Calculated properties

Compound  Space group  System  Functional  Remark  Minimum Fe–O interatomic distance in charge state -1 [Å]  Minimum Fe–O interatomic distance in charge state -2 [Å]
HfZrO4  P21  interstitial Fe, an ordered alloy  DD-RSH-CAM  this charge state isn't settled  1.98  2.08